Calculated properties

Formula; Symmetry; Case; Theory; Remark; Result
acid hydrolysis of the Ge–O bond in the GeO₂ cluster model Ge(OGeH₃)₂(OH)-OGeH₃ by aqueous H₃O⁺; -; 3 added explicit waters, c(etchant) = 1 mol/L, along the associative path; ωB97M-V/SMD//B3LYP-D4; "this method missed its lab check; in ωB97M-V/SMD it lies below a neighboring minimum, so is no barrier from that side; probably too high, as the hydronium must stay beside the bond"; relative Gibbs energy of TS2 (hydrogen transfer, 25 °C, separated reactants as zero) 44.7 kJ/mol
α-cristobalite SiO2(101) with 4.9 single silanols per nm²; -; reaction O-H* + BH3 → O-BH2* + H2 (first ligand exchange), 1.63 nm² cell; HSE06-D3(BJ)//r2SCAN+rVV10 with a ωB97M-V cluster correction; r2SCAN+rVV10 missed its lab check on barriers; "E_a (from the adsorbed state) 1.05 eV; energy of the activated complex with the isolated reactants taken as zero 0.18 eV; E_a,rev (from adsorbed products) 1.59 eV"
amorphous In-Ga-Zn oxide (In:Ga:Zn = 2:1:2); -; O atom (bonded to 1 In, 1 Ga and 1 Zn at 1.85 to 2.07 Å), defect-free, quenched sample 6; LAK on r2SCAN geometries; "such values missed their lab check; a learned potential made the glass"; NQCC C_Q for ¹⁷O 4.70 MHz
m-zirconium dioxide; -; Ge–Nb complex (Ge_Zr–Nb_Zr), charge -2, spin 1/2, about C1 symmetry, nucleus: O with 1 Ge at 1.98 Å, 1 Nb at 2.00 Å and 1 Zr at 2.05 Å, 2.0 Å from the atom with the most spin; r2SCAN on HSE06 geometries; in a test radical the isotropic part was over 25% off the all-electron value; "¹⁷O hyperfine coupling (A_xx + A_yy + A_zz)/3 1.89 MHz; electron–nuclear dipolar coupling constant T for ¹⁷O (A∥ = A_iso + 2T) -1.14 MHz"
pristine (-111) facet of m-HfO₂; -; "surface Hf atom (bonded to 6 O, and to S of the adsorbate; 1.1 Å below the adsorbate-free surface's top heavy atom) beside intact adsorbed BuSH, adsorbate coverage of 0.76 per nm²"; r2SCAN ΔSCF on r2SCAN+rVV10 geometries; "its lab check passed, but had no case like this; its calibration, in a metal, may not carry over; less sure for a transition metal in a compound"; binding energy E_b of the hafnium 4f7/2 level with respect to the vacuum level of the surface without adsorbates (calibrated to one measured line) 21.72 eV
bare TiN(100); -; "Si atom (in SiH3; bonded to 3 H, and to 2 Ti of the surface) of the adsorbed product of the step SiH3(NiPr2) → SiH3* + NiPr2*, coverage 0.86 per nm²"; PBEsol ΔSCF on r2SCAN+rVV10 geometries; "its lab check passed, but had no case like this; the product may have lower forms"; Si 2p3/2 binding energy (referenced to the Fermi level, calibrated to one measured line) 99.85 eV
CH₂CCH₂ on Al-terminated NiAl(100); -; -; rev-vdW-DF2; this method missed its lab check on binding energies; "Gibbs free energy change on adsorption (harmonic) at 200 °C and 10 Pa -1.49 eV; Gibbs free energy change on adsorption (harmonic) at 300 °C and 10 Pa -1.22 eV; Gibbs free energy change on adsorption (harmonic) at 400 °C and 10 Pa -0.95 eV"
amorphous In-Zn-O with In:Zn = 2:1; -; "Zn atom (bonded to 4 O; 3.88 Å from the defect) at interstitial H (charge -1; as H on metal; nearest metals In at 1.9 Å, In at 2.0 Å, In at 2.2 Å, In at 3.0 Å and Zn at 3.3 Å)"; LAK on r2SCAN geometries; "such values missed their lab check; a learned potential made the glass; usually not the lowest form at this charge; includes a lasting rearrangement of the glass"; ⁶⁷Zn quadrupolar coupling constant C_Q 33.0 MHz
Cu; Fm-3m; in shear on (001) along [110], other stresses relaxed; GGA-PBEsol; past the first instability in r2SCAN; τ_true(γ = 14%) 9.46 GPa
amorphous Al2O3 on amorphous InGaZnO4; -; "O vacancy with 2 N in place of 2 O beside it (charge +2; 0.8 Å into the amorphous InGaZnO4 from the interface; nearest its centre are N at 1.4 Å, In at 1.6 Å and O at 1.8 Å) in a stack"; PBEsol on HSE06 geometries; "atoms' shifts narrowly missed their lab check; one small model of the interface; includes a wider rearrangement of the stack"; "initial-state O 1s binding energy shift due to the defect, for a single atom 3.1 Å from the defect centre 0.54 eV; initial-state Al 2p binding energy shift due to the defect, for a single atom 3.1 Å from the defect centre 0.05 eV; initial-state ΔBE(O 1s) due to the defect (single atom, lower ΔBE of 2 site types 3.3 Å from defect center) 0.26 eV; defect-induced ΔE_B(O 1s) (initial state, one atom 3.3 Å from the defect center, higher of 2 distinct values there) 0.67 eV; initial-state O 1s binding energy shift due to the defect, for a single atom 3.4 Å from the defect centre 0.31 eV; initial-state O 1s binding energy shift due to the defect, for a single atom 3.6 Å from the defect centre 0.36 eV"
thermal ALD cycle Ru(dmbd)(CO)₃ / purge / HCOOH / purge for Ru on Ru(10-15); -; doses: 10 Pa for 2 s then 100 Pa for 10 s, with 5 s purges, dmbd: 2,3-dimethylbutadiene; a mean-field microkinetic model on rev-vdW-DF2 (worse than guessing on published processes); "this model missed its lab check; every site acts as a step edge in the model; the precursor already loosens a ligand as it lands; the model has no sink for the precursor's carbon, so any that stays limits growth; self-limited growth; the cycles swing, perhaps falsely, and their mean is taken"; net growth per cycle (GPC) of Ru at 300 °C 1.7 atoms/nm²
oxygen vacancy with an added fluorine atom near the interface of orthorhombic Hf₀.₅Zr₀.₅O₂(100) deposited on amorphous SiO₂; -; offset 0.7 Å from interface no. 1 toward the interior of the orthorhombic Hf₀.₅Zr₀.₅O₂; HSE; "one site in one model; a lower state of another sort isn't counted; not checked against measurements"; "binding energy (positive if bound) relative to interstitial F 3.5 Å into the orthorhombic Hf0.5Zr0.5O2 (Fermi level at the VBM of orthorhombic Hf0.5Zr0.5O2) 2.87 eV; binding energy (positive if bound) relative to interstitial F 3.5 Å into the orthorhombic Hf0.5Zr0.5O2 (Fermi level at mid-gap of orthorhombic Hf0.5Zr0.5O2) 2.87 eV"